Simulation summary

According to r²SCAN, a neutral Te vacancy defect (Vac(Te)) in 1T-CrTe₂ (27-atom supercell, Cr-rich conditions) (remark: doubtful: it includes the strain energy of another functional's geometry) has a defect formation enthalpy ΔHf of 1.01 eV.